First-principles data

PBEsol predicts that ordered In$_{0.5}$Al$_{0.5}$N in P3m1 (uniaxially strained by +0.75% along [0001]) has an average volume per atom of 12.9 Å³ per atom. HISS gives CdNZr$_{2}$ in Cmcm an average volume per atom of 16.9 Å³ per atom.